First-principles data

- FeB-type TiSi [Pnma, No. 62], (010) surface, 9.1-Å-thick slab: r2SCAN work function Φ 3.9 eV
- K2PdCl4 [P4/mmm], neutral Cl vacancy, under +0.75% of biaxial strain in the (001) plane, 28-atom cell, from the pure elements: PBEsol ΔE_f 2.5 eV
- rhombohedral Sb, neutral H at an interstitial site (H_i), supercell of 32 atoms: PBEsol (remark: doubtful) density of electronic states g(E) within roughly 0.4 eV on either side of the Fermi level 0.275 states/eV per atom
- FeB-type LaSi [Pnma], (010) surface, 7.9 Å film: vdW-DF-cx density of electronic states g(E) within roughly 0.2 eV on either side of the Fermi level 0.766 states/eV per atom
- In2BrI [Amm2]: LDA lowest Γ-point phonon frequency excluding acoustic modes (imaginary reported as negative) 14.27 cm-1
- CaF2-type NiSi2, (110) surface, 5.7-Å-thick slab: PBE density of electronic states g(E) within roughly 0.2 eV on either side of the Fermi level 0.506 states/eV per atom
- Ta3Ga2 [P4/mbm, No. 127], (100) surface, 3.4-Å-thick slab: PET-MAD-S 1.6 (machine-learned potential) surface energy σ 2.7 J m-2
- ordered AlSe0.625S0.375 [P3m1, No. 156]: PBE+D3(BJ) lattice parameter along the a axis 3.662 Å, lattice parameter c 32.06 Å
- c-Si, (111) surface, 18.9 Å slab, dangling bonds saturated with H: HSE06 electron affinity (EA) 3.6 eV
- Fe2SeTe [Pmmn], (100) surface, 5.8 Å film: PBEsol work function Φ 4.6 eV
- hexagonal RhB, (10-10) surface, 5.8-Å-thick slab: r2SCAN (remark: doubtful: it includes the strain energy of another functional's geometry) surface energy σ 2.5 J m-2
- LuSc2TaO7 [C2221, No. 20]: WC (remark: doubtful) direction-averaged hole mass m_h (harmonic mean) 1.681 mₑ
- CoCuAl3 [P3m1, No. 156], (11-20) surface, 6.1-Å-thick slab: PBEsol surface energy σ 1.8 J m-2
- Ga3AsSb2 [P3m1, No. 156], neutral O at an interstitial site (O_i), +3% biaxial strain in the (0001) plane (cubic {111}), 24-atom supercell: PBE (remark: doubtful) density of electronic states g(E) within roughly 0.4 eV on either side of the Fermi level 0.037 states/eV per atom
- Au [Fm-3m, No. 225]: PBE bulk modulus K 140 GPa; vs experiment: bulk modulus 169 GPa (polycrystal, hard-drawn)
- rutile NiF2, neutral F interstitial (F_i), supercell of 24 atoms: PBE0 calculated electronic gap between occupied and empty levels 2.228 eV, net spin magnetisation per cell 1 μB, highest spin moment of any atom 1.991 μB